Calculated properties

formula	symmetry	case	functional	result
Mg$_{7}$Au$_{2}$In	I4/mmm, no. 139	neutral antisite Mg on the Au sublattice, 50 atoms per supercell	GGA-PBEsol	D(E) averaged from about 0.4 eV below to about 0.4 eV above E$_{F}$ 0.376 states/eV per atom
La$_{2}$AgP$_{2}$O	C2/m, no. 12	-	MS0	calculated E$_{g}$^dir 0.480 eV
MoTe2	P-6m2	sheet, 2 layers	DFT-LDA	harmonic average of the effective mass of holes over crystal directions 0.660 m₀
ThOHCl	R$\bar{3}$m, no. 166	isolated sheet, 1 ML	rVV10	conduction band minimum below the vacuum level 4.12 eV
CuAu-type NbIr	-	Sn dopant on an Ir site, substitution level 1/16	HISS	D(E) averaged from about 0.4 eV below to about 0.4 eV above E$_{F}$ 0.537 states/eV per atom
Nb3WCN3	P3m1	-	GGA-PBEsol	calculated VBM–CBM gap 0.00 eV
PtPdAgGa	P4mm, no. 99	neutral antisite Pt on the Pd sublattice, 32 atoms per supercell	GGA-PBEsol	D(E) averaged from about 0.4 eV below to about 0.4 eV above E$_{F}$ 0.260 states/eV per atom
RhPdBi$_{4}$	P4/mmm, no. 123	Pb dopant on a Bi site, substitution level 1/16	HSE	ΔE$_{sub}$ 0.29 eV